First-principles data

Sn at the Σ5 (001) twist grain boundary in fcc Rh, 1 solute atom per 0.72 nm² by DFT-r2SCAN (remark: not checked against measurements) -> energy change on moving the solute from a substitutional site in bulk Rh to its most stable site on either fracture surface -1.49 eV